| compound | space group | system | functional | remark | result |
|---|---|---|---|---|---|
| CH₃CH₂OH on Mo(110) precovered with 1.7 ethylbenzene molecules per nm² | - | 1.75 nm² cell, PhEt: ethylbenzene | rev-vdW-DF2 | the search may have missed a lower arrangement of the layer | net Bader charge on the adsorbate -0.08 e; work function change on adsorption -0.21 eV; highest harmonic wavenumber of the adsorbate 3293 cm-1 |
| 4H-silicon carbide | P6₃mc, No. 186 | complex formed by vanadium replacing silicon and a silicon monovacancy, 4H, charge -2, S = 1/2, hexagonal and quasi-cubic Si sites, approx. C1 symmetry | HSE | the ground state is unsure | net spin on all the C atoms 1.04 electrons; net spin on all the Si atoms 0.04 electrons; net spin on all the V atoms -0.07 electrons |
| the gas-phase silylation W((CH3)3CN)2(N(CH3)2)2 + SiH4 → W((CH3)3CN)2(N(CH3)2)(SiH3) + HN(CH3)2 | - | - | PBE0-D3(BJ)//ωB97X-D3(BJ) | not checked against measurements | activation enthalpy at 298 K (from separated reactants, singlet path) 116.3 kJ/mol |
| amorphous mixed oxide of indium, gallium and zinc in the atomic proportions 1:1:4 | - | O atom (neighbours Ga at 1.89 Å (which has 4 O), Zn at 1.97 Å (4 O), Zn at 2.06 Å (4 O), Zn at 2.08 Å (3 O); 2.61 Å from the defect) at an O vacancy holding one H (charge -1; as H on metal; the missing O was bonded to 2 Ga and 2 Zn; nearest metals Zn at 1.3 Å, Ga at 1.9 Å, Ga at 2.4 Å, Zn at 2.5 Å and Zn at 2.9 Å) | LAK on r²SCAN geometries | such values missed their lab check; a learned potential made the glass; metals trap two of the electrons, and in HSE06 such forms are almost never as stable as charge +1 | quadrupole coupling C_Q of ¹⁷O 2.36 MHz; field-gradient asymmetry η 0.56 |